## Li3 P1 S2 Se2 (C2, monoclinic)
RPBE results
calculated widest gap near the Fermi level: 2.447 eV
calculated gap between filled and empty levels: 2.447 eV

## C2 Hf1 Si1 (R3m, rhombohedral), (11-20) surface, t$_{film}$ = 6.6 Å
RPBE results
electron affinity: 2.80 eV

## Co2 Fe1 Ni1 (P4/mmm, tetragonal)
DFT (PBEsol) results
lattice constant a: 3.474 Å
lattice constant c: 3.504 Å

## A-type Sc$_2$O$_3$, (0001) surface, t$_{film}$ = 5.6 Å
DFT (PBEsol) results
surface energy: 0.61 J/m²